Calculated properties

## Hg substituting for Al at the Σ7 (321)[-111] symmetric tilt grain boundary in fcc Al, 52-site bicrystal (narrowest width 4.9 Å, GBs 14 Å apart) with one Hg per 0.30 nm² of GB, stretched normal to the GB plane at 0 K with the lateral cell vectors frozen, strain defined with respect to the clean GB cell's length
r²SCAN results
remark: a rearranged structure's, as its atoms slid first
distance between the Al-Al neighbours that the load stretches most (at the highest stress): 4.17 Å
radius of the largest void, to the nearest nucleus (at the highest stress): 2.5 Å
largest lateral slip between neighbouring atoms (at the highest stress): 1.4 Å